According to PET-MAD-S 1.6 (machine-learned potential), AgInAsCl in P3m1 has a V/N of 28 Å³ per atom. At the HSE06@PBE level, GaAlSb2 in Cm (+6.75% shear strain between [100] and [010]) shows a theoretical band gap Eg of 0.8 eV. At the PET-MAD-S 1.6 (machine-learned potential) level, V3PdCu3Zn in P4mm shows a lowest optical-branch frequency at the BZ center (negative for an imaginary mode) of 124.2 cm-1. According to r2SCAN+D3(BJ)-ATM, Mo3 S5 Se3 W1 in Cm, No. 8 (+0.75% biaxial strain in the (100) plane) has a theoretical band gap Eg of 0.8 eV.